First-principles data

- Rb2TeCl2Br4 (I4/m), (101) slab, 12.2-Å-thick slab: HSEsol+SOC theoretical VBM–CBM gap 2.76 eV
- V5Ru2Fe (I4/mmm), (100) slab, 8.3-Å-thick slab: HSE06 hybrid DFT theoretical VBM–CBM gap 0.00 eV
- Ba4P2O (Cmce), (110) slab, 6.5-Å-thick slab: HISS+SOC theoretical VBM–CBM gap 1.39 eV
- H3CdSeBr3 (P1): HSE06+D3(BJ) theoretical VBM–CBM gap 3.66 eV
- Nb5Al (Cmmm): r2SCAN meta-GGA theoretical VBM–CBM gap 0.00 eV
- Co3Si, (100)-oriented film, t ≈ 8 Å, outermost Co atoms replaced with Fe: HSE06 hybrid DFT theoretical VBM–CBM gap 0.00 eV
- Li2BaSrBi2 (P-3m1): BEEF-vdW theoretical VBM–CBM gap 0.57 eV
- BaCaSn (Pnma), (001) slab, 4.8-Å-thick slab: HSE06 hybrid DFT theoretical VBM–CBM gap 0.72 eV
- KRhSe2 (P-3m1), (10-10) slab, 16.5-Å-thick slab: r2SCAN meta-GGA theoretical VBM–CBM gap 0.66 eV
- MnFe2Ni (P-6m2), (11-20) slab, 7.3-Å-thick slab: PBEsol+DMFT theoretical VBM–CBM gap 0.00 eV
- SrCa4Au2, (001)-oriented film, thickness: approx. 8 Å, indexing: ordered cell: HSE06 hybrid DFT theoretical VBM–CBM gap 0.00 eV
- YNpSb2 (P4/mmm): HSE06 hybrid DFT (remark: doubtful: the cell isn't fully relaxed) theoretical VBM–CBM gap 0.00 eV
- YScCSe (P63mc): GGA-PBEsol theoretical VBM–CBM gap 0.00 eV
- MgHgCu8P4 (C2/m): SOGGA theoretical VBM–CBM gap 0.00 eV
- Li4La3SbO8 (I4mm): r2SCAN meta-GGA theoretical VBM–CBM gap 0.88 eV
- LaAgInGa (F-43m), (110) surface, 12.6 Å film: HSE12+SOC theoretical VBM–CBM gap 0.00 eV
- Ca3MnGa3Ge2, (10-10)-oriented film, approximately 12 Å thick, indexed in the ordered unit cell, with Sr on the outermost Ca sites: HSE06 hybrid DFT theoretical VBM–CBM gap 0.00 eV
- TiNbGe (P4/nmm): GGA-PBEsol theoretical VBM–CBM gap 0.00 eV
- anatase titania (I41/amd), (110) slab, 5.3-Å-thick slab: LAK theoretical VBM–CBM gap 3.36 eV [experimental value: bulk TiO2 (anatase, I41/amd): band gap 3.2 eV]
- SrMgGaGe2 (I-4m2), (100) surface, 6.5 Å film: HSE06 hybrid DFT theoretical VBM–CBM gap 0.00 eV
- K2InCl3 (Immm): N12-SX theoretical VBM–CBM gap 4.09 eV
- Ti5NbZn6 (Immm), (001) surface, 11.9 Å film: PBEsol+DMFT theoretical VBM–CBM gap 0.00 eV
- MgSc3Ir2 (P4/mmm), (110) slab, 4.4-Å-thick slab: rev-vdW-DF2 theoretical VBM–CBM gap 0.00 eV
- RuCo2 (Immm): HSE06 hybrid DFT theoretical VBM–CBM gap 0.00 eV
- TiV (P4/nmm), (001) surface, 12.9 Å film: GGA-PBEsol theoretical VBM–CBM gap 0.00 eV
- HfZrCl4Br4 (P2): r2SCAN+D3(BJ) theoretical VBM–CBM gap 3.34 eV
- Ag (elemental silver) (Fm-3m), (311) slab, 12.2-Å-thick slab: HSE06 hybrid DFT theoretical VBM–CBM gap 0.00 eV [experimental value: bulk Ag (Fm-3m): band gap 0 eV (a metal, no gap)]
- CaPtP (P63/mmc): r2SCAN meta-GGA theoretical VBM–CBM gap 0.00 eV
- TeSe (P212121), (010) surface, 6.6 Å film: HSE06 hybrid DFT theoretical VBM–CBM gap 1.01 eV [experimental value: bulk Se0.5Te0.5 (alloy, P3121): optical gap 0.75 eV (approximate, nominal composition, optical absorption)]
- BaSr3IrS6 (R-3c): HSE06 hybrid DFT theoretical VBM–CBM gap 0.00 eV
- HfTa2Te6 (C2/m): HSE06+D3(BJ) theoretical VBM–CBM gap 0.00 eV
- ScNi2Zn (P4/mmm), (110) surface, 6.6 Å film: HSE06 hybrid DFT theoretical VBM–CBM gap 0.00 eV